Simulation summary

| Crystal | Symmetry | Functional | Result |
|---|---|---|---|
| PtZnC4N4 | P42/mcm | HISS | theoretical minimum vertical band gap 6.244 eV |
| K2BiIO6 | Fm-3m | LDA | lowest zone-center optical phonon frequency (negative if imaginary) -119.9 cm^-1 |